HSE06 on r2SCAN+rVV10 geometries predicts that o-ZrO2 (Pca2_1) anion-codoped with N (1.56% of the anion sites) and F (1.56% of the anion sites) (σ = 0, Zr32O62NF cell, lowest unconstrained +P → −P path found for 32 f.u.) has a calculated band gap (at the transition state) of 5.44 eV. HSE06 ΔSCF on r2SCAN+rVV10 geometries predicts that a C atom (in C6H14N; bonded to H, N and 2 C; one of 2 alike) of the adsorbed product of the step SiH3(NiPr2) → SiH3* + NiPr2* on clean InAs(110) surface (coverage 0.64 × 10¹⁴ cm⁻²) (remark: not checked against measurements; the product may have lower forms) has a core-level C 1s binding-energy shift (relative to C bonded to H, N and 2 C in gaseous SiH3(NiPr2)) of -1.72 eV. rev-vdW-DF2 gives the step in which adsorbed RuHCl(CO)3 and adsorbed H react to give adsorbed RuCl(CO)3 and adsorbed H2 on Al/Ru-terminated RuAl(110) (remark: this method missed its lab check; only an estimate, as no saddle converged) an ETS − EIS, with the reactants adsorbed separately as the initial state of 1.38 eV. harmonic transition-state theory on r2SCAN+rVV10//rev-vdW-DF2 predicts that dissociation of adsorbed CH3CH into CH3C* and H* on Al-terminated Ni2Al3(10-11) (remark: the same calculation in rev-vdW-DF2 missed its lab check on barriers) has a log10 of the rate constant of the forward reaction in s⁻¹ at 200 °C of 0.6, a log10 of the rate constant of the forward reaction in s⁻¹ at 300 °C of 2.9, a log10 of the rate constant of the forward reaction in s⁻¹ at 400 °C of 4.5 and a log10 of the reverse rate coefficient in s⁻¹ per surface site at 300 °C, for unit coverages of the reacting species of -3.8. r2SCAN gives a Ga atom (neighbours O at 1.82, 1.85 and 1.86 Å; H at 1.65 Å; nearest metal Zn at 3.03 Å; 1.65 Å from the defect) at an O vacancy holding one H (charge +1; as H on metal; the missing O was bonded to 2 Ga and 1 Zn; nearest metals Zn at 1.9 Å, Ga at 2.0 Å, Ga at 3.1 Å, Zn at 3.3 Å and Zn at 3.5 Å) in amorphous Ga-Zn-O with Ga:Zn = 1:1 (remark: not checked against measurements; a learned potential made the glass; without the cell's charged background, about 0.2 eV higher per unit of positive charge; with the core hole its sign may differ) a ΔEB(Ga 1s, initial state) with respect to the pristine-film Ga average of 0.32 eV and a defect-induced initial-state shift in the Ga 1s binding energy of the same atom of 0.26 eV. TASK on r2SCAN geometries predicts that Mo-doped In2O3 (Ia-3, 4.8×10²⁰ cm⁻³, 1.56% of In sites substituted) (ordered neutral dopants, site CN = 6 (O neighbors), undoped-host lattice (r2SCAN), site sym. -3, w/o SOC) (remark: not checked against measurements; another form is close in energy, and other methods may prefer it; dopant states pin the Fermi level, so the carrier count is an estimate) has a rigid-band EF − E_CBM of the pure host at equal electron concentration of 0.175 eV and a density of states at the Fermi energy for a rigid-band model of the pristine host with equal electron density of 3.8e+20 per eV per cm³. r2SCAN ΔSCF predicts that Cl on O's site next to Ga on Al's site in α-Al2O3 in R-3c (charge +1, atom: Al with 5 O at 1.77 to 2.04 Å and 1 Cl at 2.25 Å, 2.3 Å from the defect) (remark: such values missed their lab check, which had only other elements) has an Al 2p core-level shift (CLS) referenced to the ideal bulk crystal of 0.59 eV, an initial-state Al 2p binding-energy shift with respect to the pristine crystal of 0.67 eV and a final-state relaxation contribution to the Al 2p BE shift from the perfect-lattice value of -0.08 eV. RPBE gives Co substituting for Al at the Σ5 (310)[001] symmetric tilt grain boundary in θ-CuAl2 (1.1 solute atoms per nm²) (remark: not checked against measurements; may include another fault beside the boundary) a most-stable-site segregation energy, bulk CuAl2 same-site reference, negative when bound of -1.02 eV.